RPBE gives diffusion of Pb along the Rh(111)–α-Al2O3(0001) coincidence boundary, Al2O3 being Al-terminated (matched at 3:1 surface cells, rotated by 30°, Al2O3 strained by -2.2% and -2.2%) (remark: the same calculation in r2SCAN missed its lab check; an idealized interface; the cell's two interfaces act on each other across the thin layer) an energy of the substitutional Pb above the most stable state of Pb there of 0.00 eV and an energy of the pair of substitutional Pb and a vacancy on Rh sites above the most stable state of Pb there of 0.32 eV.